DFT-r2SCAN predicts that CrNb6O4 in I4mm has a mass per unit volume of 7.69 g/cm³, an energy above the convex hull of competing phases of 68 meV atom⁻¹, a cohesive energy (E_coh) of 6.40 eV/atom and an electronic DOS g(E_F) of 0.35 per eV per atom.
DFT-r2SCAN gives Sc6Si in P21 a cell volume per atom of 23.0 Å³/atom.
DFT-r2SCAN predicts that Tl5Si2 in P-3m1 (nonmagnetic calculation) has a mass per unit volume of 9.14 g/cm³, a cohesive energy (E_coh) of 2.78 eV/atom and an electronic DOS g(E_F) of 0.391 per eV per atom.
DFT-r2SCAN predicts that CoFeNb2Te4 in P3m1 has a formation enthalpy of -0.38 eV/atom.
DFT-r2SCAN gives BaY3InSi2 in P21/c a mass per unit volume of 4.84 g/cm³, an energy above the convex hull of competing phases of 46 meV atom⁻¹, a cohesive energy (E_coh) of 4.43 eV/atom and an electronic DOS g(E_F) of 0.54 per eV per atom.
DFT-r2SCAN gives Mg3RuO5 in Pmn21 a mass per unit volume of 4.80 g/cm³, a cohesive energy (E_coh) of 5.19 eV/atom and an electronic DOS g(E_F) of 0.134 per eV per atom.
PBEsol+DMFT at 600 K with a fixed double counting, paramagnetic predicts that MoSi2-type FeAl2 has an E_g (DMFT, paramagnetic) of 0.0 eV, a highest DMFT-calculated instantaneous local moment along the quantization axis of 1.61 μB and a largest dynamically screened local magnetic moment along a single axis in the paramagnetic phase (DMFT) of 0.11 μB.
DFT-r2SCAN predicts that Cu4ZnO3 in Pmmm has a site magnetic moment (max.) of 0.61 μB, a magnetisation μ_0M of 0.00 T, a magnitude of the spin polarization at the Fermi level of 16 % and an energy of the lowest non-ferromagnetic order relative to the ferromagnetic state of -41 meV per magnetic atom.